Crystal  Case  Method  Remark  Reaction energy (from the separated reactants to the separated products) [eV]
Si(100)-(2×1):Cl with one Cl per dimer atom  reaction Cl* + AsH3 → AsH2* + HCl, 1.18 nm² cell  ωB97M-V//r2SCAN+rVV10 with a CCSD(T) cluster correction  not checked against measurements  0.24